Calculated properties

Formula  Symmetry  System  Method  Average electron effective mass [m_0]
BaSiP₂O₈  C2/m  (001) in-plane biaxial strain of -0.8%  PBEsol  0.51